Co_3 cluster adsorbed on Mo(110), lowest-energy flat-lying configuration by r²SCAN+rVV10 (remark: its magnetic state differs between methods) -> shortest intracluster Co–Co distance 2.45 angstrom, distance to the nearest surface Mo atom 2.41 angstrom, Bader charge transfer from the cluster to the support (positive when the cluster loses electrons) -0.63 e, net spin magnetization of the cluster by Hirshfeld partitioning 5.7 μB, cluster–support adhesion energy, E_adh (gas-phase cluster fixed in the adsorbed geometry as reference, positive for binding) 9.62 eV
extra H atom at an interstitial site in a stack of monoclinic HfO₂(010) between Pt(111) electrodes, host: monoclinic HfO₂, distance from electrode surface plane: 8.8 Å at interface 2, defects per unit area: 9.4×10¹³ cm⁻² by LAK (remark: one site in one model; run without spin) -> defect charge state q at the Fermi level of the electrode 1 e, Bader electrons gained by the electrode from the defect 0.41, hydrogen Bader charge 0.58 e
gas-phase dissociative electron attachment e⁻ + ReO2(NMe2) → ReO2 + NMe2⁻ by r²SCAN-D4//ωB97X-D3(BJ) (remark: not checked against measurements) -> thermodynamic threshold (T = 0 K) 3.94 eV
TiF₃(NH₂)⁺ → F⁺ + TiF₂(NH₂) in the gas phase by ωB97M-V//ωB97X-D3(BJ) (remark: not checked against measurements) -> dissociation energy at 0 K 12.93 eV
clean Si₀.₅Ge₀.₅(100)-p(2×2) with buckled dimers and adsorbed XeF₂, coverage 0.82 per nm², reacted: split into Xe (unbound) and 2 × F (on Si), 2 Xe-F bonds opened by RPBE-D3//r²SCAN+rVV10 (remark: the same calculation in r2SCAN+rVV10 missed its lab check; one random arrangement of the alloy) -> reactive adsorption energy E_ads vs. gas-phase adsorbate (more negative = stronger binding) -7.22 eV
wurtzite cadmium(II) selenide (space group P6₃mc, no. 186), point defect N_Se by HSE06 hybrid DFT (remark: spin-orbit coupling matters here, and is left out; a lower state may be missing; not checked against measurements) -> (0/-1) acceptor level above the valence band 0.40 eV, (0/-1) acceptor level below the conduction band 1.18 eV
CH₃CCHCH adsorbate on PtSi(011) with Si termination, indexed with axes b < a < c by rev-vdW-DF2 -> Bader charge on the adsorbate (net) -1.34 e, ΔΦ (after minus before adsorption) at one adsorbate per 1.58 nm² -0.35 eV, highest-frequency harmonic mode of the adsorbate 3027 cm^-1
amorphous InGaZnO4 of low density (5.53 g/cm³), O atom (bonded to 1 Ga and 3 Zn; 3.59 Å from the defect) at an O vacancy (charge +2; the missing O was bonded to 2 In and 1 Ga; nearest metals In at 2.1 Å, In at 2.5 Å, Ga at 2.6 Å, Ga at 3.2 Å and Zn at 3.6 Å) by r2SCAN meta-GGA (remark: such values missed their lab check; a learned potential made the glass; includes a lasting rearrangement of the glass) -> ¹⁷O NMR quadrupolar coupling parameter C_Q 2.65 MHz, asymmetry parameter η of the electric field gradient tensor 0.27